optB88-vdW//r2SCAN+rVV10 gives the reaction N-H* + IMe → N* and (IMe·H)* (IMe = 1,3-dimethylimidazol-2-ylidene) on a-Si3N4 surface bearing 4.3 NH2 groups and 4.3 NH groups per nm² (1.16 nm² periodic slab model) (remark: r2SCAN+rVV10 missed its lab check on barriers; its edge-sharing tetrahedra may be unusually reactive; one patch of a glass that a learned potential made; the slab has a lower form) an E_a from the adsorbed state of 0.46 eV and a transition-state energy relative to the separated reactants of -0.61 eV. HSE06-D3(BJ)//r2SCAN+rVV10 gives the reaction SnH2* → SnH* + H* (decomposition of an adsorbed fragment; the group's H moves to a surface Si atom that is two bonds from its site) bridging the two atoms of one dimer (Si and Si) on clean Si(001)-(2×1) apart from the reaction site (2.36 nm² simulation cell) (remark: r2SCAN+rVV10 missed its lab check on barriers; the path was followed in a higher electronic state) an energy barrier of 0.63 eV and an energy barrier of the reverse step of 1.20 eV. optB88-vdW//r2SCAN+rVV10 gives the reaction C4H12NOSi* + H2O → C4H13NOSi + OH* at a full inhibitor layer of bis(dimethylamino)dimethylsilane (bound by SiMe2(NMe2)2 + H* → SiC4H12N* + C2H7N; 1.4 per nm²) on Cu2O(100) with 5.6 bridging OH per nm² (a model of copper's native oxide) (1.43 nm² cell) (remark: r2SCAN+rVV10 missed its lab check on layers' densities and losses; the saddle may be that of another motion) an E_a from the adsorbed state of 1.44 eV and a transition-state energy relative to the separated reactants of 0.85 eV. r2SCAN+rVV10 predicts that the reaction Cl* + H* → HCl(g) (recombinative desorption) at neighbouring atoms of two dimers in one row (Si-Cl and Si-H) on otherwise clean Ge(001)-2×1, with its top layer of Si (2.56 nm² cell) (remark: this method missed its lab check on barriers; a state with two lone dangling bonds may have a lower, spin-polarized form; the saddle may be that of another motion) has an energy barrier of 2.52 eV, an activation energy of the reverse reaction starting from the adsorbed products of 0.04 eV and an overall energy barrier including desorption (largest rise from any state to a later one) of 2.83 eV.